First-principles data

the gas-phase dissociative ionization e⁻ + SiH3(SMe) → SiH2(SMe)⁺ + H + 2 e⁻ was studied in ωB97M-V//ωB97X-D3(BJ) (remark: not checked against measurements), where its thermochemical threshold energy at 0 K equals 10.68 eV. Within ωB97M-V//ωB97X-D3(BJ), the gas-phase dissociative ionization e⁻ + MoO2Cl2(OMe2) → MoO2Cl2⁺ + Me2O + 2 e⁻ (remark: not checked against measurements) is found to have a thermochemical threshold energy at 0 K of 12.15 eV. Within ωB97M-V//ωB97X-D3(BJ), the gas-phase dissociative ionization e⁻ + GaMe2Et → GaMeEt⁺ + CH3 + 2 e⁻ (remark: not checked against measurements) is found to have a thermochemical threshold energy at 0 K of 9.04 eV. the gas-phase ion-pair formation e⁻ + C6F14 → n-C3F7⁺ + n-C3F7⁻ + e⁻ (parent molecule: perfluorohexane) was studied in PBE0-D3(BJ)//ωB97X-D3(BJ) (remark: not checked against measurements), where its thermochemical threshold energy at 0 K equals 10.73 eV.